First-principles data

formula	case	method	remark	change in adsorption energy from the clean surface (positive if weaker) [eV]
MoCl5 adsorbed on Mo(110) precovered with 10.7 NH per nm²	1.12 nm² cell	rev-vdW-DF2	this method missed its lab check on clean surfaces; the layer rearranges into a higher form than its reference, and a lower one may exist; an adsorbed state may be short-lived; it may split as it lands	3.31
NH3 adsorbed on (111)-oriented rhodium after prior adsorption of 1.3 C₅H₅ groups per nm²	1.57 nm² of surface per periodic cell	rev-vdW-DF2	this method missed its lab check on clean surfaces; the clean surface's cell may differ in width	0.17
N2O adsorbed on Ru(0001) precovered with 7.9 CO per nm²	1.02 nm² cell	RPBE//rev-vdW-DF2	the same calculation in rev-vdW-DF2 missed its lab check on clean surfaces; an adsorbed state may be short-lived	0.89
MoO2Cl2 adsorbed on the Cl-precovered (4.8 nm⁻²), Si-terminated (112) surface of tetragonal MoSi2	1.24 nm² of surface per periodic cell	r2SCAN+rVV10//rev-vdW-DF2	the same calculation in rev-vdW-DF2 missed its lab check on clean surfaces; the surface itself rearranges; the layer rearranges into a higher form than its reference, and a lower one may exist; an adsorbed state may be short-lived	1.45
Al(CH3)2Cl adsorbed on Al-terminated θ-CuAl2(001) precovered with 6.8 CH3 per nm²	1.46 nm² cell	rev-vdW-DF2	this method missed its lab check on clean surfaces; the surface itself rearranges; it binds differently on the clean surface	0.78
Al(CH3CH(CH2)CH3)3 adsorbed on Al-terminated RuAl(100) precovered with 14.9 Al per nm²	1.61 nm² of surface per periodic cell	r2SCAN+rVV10//rev-vdW-DF2	the same calculation in rev-vdW-DF2 missed its lab check on clean surfaces; an adsorbed state may be short-lived; the layer is metastable; it binds differently on the clean surface	0.51
HCl on I/Ir(111) at an I precoverage of 5.8 atoms/nm²	1.03 nm² of surface per periodic cell	RPBE//rev-vdW-DF2	the same calculation in rev-vdW-DF2 missed its lab check on clean surfaces; it binds differently on the clean surface	-0.17
HCl adsorbed on Si-terminated CoSi2(111) precovered with 2.0 Co(Cp) per nm²	1.49 nm² of surface per periodic cell	RPBE//rev-vdW-DF2	the same calculation in rev-vdW-DF2 missed its lab check on clean surfaces; the clean surface's cell may differ in width	-0.09
atomic Ti adsorbed on Si-terminated C54-TiSi2(111) precovered with 2.2 Ti(Cp) per nm²	1.82 nm² cell	optB88-vdW//rev-vdW-DF2	the same calculation in rev-vdW-DF2 missed its lab check on clean surfaces; the program warned about an electronic state; the clean surface's cell may differ in width	0.35
Cp adsorbed on Al/Ni-terminated NiAl(110) precovered with 12.2 Al per nm²	1.64 nm² of surface per periodic cell	r2SCAN+rVV10//rev-vdW-DF2	the same calculation in rev-vdW-DF2 missed its lab check on clean surfaces; the clean surface's cell may differ in width	-0.40
SiH3N(CH3)2(ads) on (Ni,Si)-terminated NiSi(111) with CH2CHCH2(ads) already present at 1.7 nm⁻²	1.16 nm² of surface per periodic cell	optB88-vdW//rev-vdW-DF2	the same calculation in rev-vdW-DF2 missed its lab check on clean surfaces; an adsorbed state may be short-lived; it may split as it lands; it binds differently on the clean surface	0.37
SiHI2 adsorbed on Si-terminated NbSi2(10-12) precovered with 6.5 Br per nm²	1.53 nm² cell	optB88-vdW//rev-vdW-DF2	the same calculation in rev-vdW-DF2 missed its lab check on clean surfaces; the surface itself rearranges; the layer rearranges into a higher form than its reference, and a lower one may exist; an adsorbed state may be short-lived	1.11
atomic Cl adsorbed on Si-terminated Mo3Si(110) precovered with 3.0 C6H6 per nm²	2.03 nm² cell	RPBE//rev-vdW-DF2	the same calculation in rev-vdW-DF2 missed its lab check on clean surfaces; the clean surface's cell may differ in width	0.17
H2* on Al/Sc-terminated Al3Sc(111) precovered with 13.8 Al*/nm²	1.16 nm² of surface per periodic cell	RPBE//rev-vdW-DF2	the same calculation in rev-vdW-DF2 missed its lab check on clean surfaces; it binds differently on the clean surface	0.09